DFT results

According to MACE-MPA-0 (machine-learned potential), trigonal PbZn2S3 (space group P3m1, trigonal) has an atomic volume of 24.4 Å³ per atom. According to OFR2, tetragonal LaAuAg (space group I4mm, tetragonal) has a DOS within ~0.2 eV of EF of 0.513 states/eV per atom and an average vF of 6.003 10⁵ m/s. At the PET-MAD-S 1.6 (machine-learned potential) level, tetragonal Pt5CuP (space group P4/mmm, tetragonal) (-1.5% (001) biaxial strain) shows an atomic volume of 14.6 Å³ per atom. At the DFT-PBEsol level, AlGaV2O8 (space group P-1) shows a calculated energy band gap of 1.95 eV. At the DFT (r2SCAN) level, monoclinic YbPt5 (space group Cm, monoclinic) (biaxially strained by +2% in the (001) plane, cell otherwise fixed) shows a DOS within ~0.2 eV of EF of 0.803 states/eV per atom. At the HSE12s level, tetragonal Mn5Ga2Ge (space group I-4m2, tetragonal) (+1% (001) biaxial strain) (remark: not the ground state) shows a DOS within ~0.4 eV of EF of 0.371 states/eV per atom and a maximum local spin moment of 4.181 μB. According to vdW-DF2, MnPt7 (space group Cmmm) (+1.5% biaxial strain in the (001) plane) has a DOS within ~0.2 eV of EF of 1.160 states/eV per atom, a spin polarisation near the Fermi level of 17.70 % and a maximum local spin moment of 3.837 μB. At the PET-OMat-S (machine-learned potential) level, hexagonal UPtSn (space group P-62m, hexagonal) (uniaxial strain ∥ [1-100]: +1.5%) shows a strain energy of 1.145 meV per atom and a uniaxial stress (tension positive) of 1.117 GPa. At the revTPSS level, Ir2Al3 (space group I4/mmm) shows an atomic volume of 13.9 Å³ per atom. According to MACE-MPA-0 (machine-learned potential), orthorhombic Pd4AgGa (space group Cmmm, orthorhombic) has an atomic volume of 15.6 Å³ per atom. At the DFT (r2SCAN) level, cubic WNi4Al (space group F-43m, cubic) (remark: doubtful) shows a net magnetic moment μ of 0.21 μB per atom. At the hybrid DFT (HSE06) level, monoclinic RhSnTe (space group P21/c, monoclinic) (-1.5% (010) biaxial strain) shows an atomic volume of 21.6 Å³ per atom. At the MACE-MPA-0 (machine-learned potential) level, monoclinic Ca2Y3LuO8 (space group Cm, monoclinic) shows an atomic volume of 14.2 Å³ per atom. At the SevenNet-l3i5 (machine-learned potential) level, YMnFeGe2 (space group I-4m2) (+1.5% biaxial strain in the (001) plane, other dimensions held) shows a strain energy of 5.299 meV per atom and a mean in-plane normal stress in the tension-positive convention of 3.274 GPa. At the DFT (r2SCAN) level, rhombohedral Co3AgPt2Sb6 (space group R-3, rhombohedral) shows a calculated density of 10.31 g cm⁻³, a mean nearest-neighbour (NN) spacing of 2.597 Å, a unit cell dimension a of 6.979 Å, a lattice constant c of 16.10 Å and a mean Pt-site bond distance (CN = 8) of 2.752 Å. According to DFT (r2SCAN), CdSiAs2 (space group Ama2) has an atomic volume of 24.5 Å³ per atom.